crystal	space group	case	functional	remark	result	measured
zinc-blende cadmium selenide (110) surface	-	8.6 Å thick film	LDA	-	theoretical E$_{gap}$ 1.33 eV	bulk CdSe (zincblende, F-43m): band gap = 1.7 eV (300 K)
Ru2Co3	-	(100) film, about 11 Å thick ({211} on the underlying cubic axes), with Ag for the outermost Ru	HISS	-	density of states within about 0.2 eV of the Fermi energy 0.323 states/eV per atom; spin polarisation in the vicinity of the Fermi level -25.09 %; highest spin moment of any atom 2.309 Bohr magnetons	-
tetragonal IrPdNi₂Si₂	P4mm	V_{Ni}[0], supercell size: 24 atoms, reference: pure elements	PET-OMat-S (machine-learned potential)	-	defect formation enthalpy ΔH$_{f}$ 1.29 eV	-
hexagonal Ba$_{5}$Ga$_{5}$Si	P$\bar{6}$m2	neutral point defect Si$_{\mathrm{i}}$, relative to the pure elements, supercell of 33 atoms	HSE06	doubtful: it includes the strain energy of another functional's geometry	defect formation enthalpy ΔH$_{f}$ 0.49 eV	-
YGeS	P4/nmm	(101) surface, 10.3 Å film	HISS+SOC	-	theoretical E$_{gap}$ 0.00 eV	-
trigonal MgBeZn$_{2}$Te$_{4}$ (11$\bar{2}$0) surface	P3m1	10.6 Å thick film	HSE06	-	avg. NN distance r$_{NN}$ 2.562 Å; slab thickness between the outermost nuclei 9.500 Å; shortest interatomic distance d$_{min}$ 2.359 Å	-
Ca4Mg	I4/m	(001) surface, 10.0 Å film	HSE06	-	density of states within about 0.2 eV of the Fermi energy 0.872 states/eV per atom	-
monoclinic gallium tantalate (110) surface	C2/m	3.6 Å thick film	PBEsol	-	E$_{vac}$ − E$_{VBM}$ 7.32 eV	-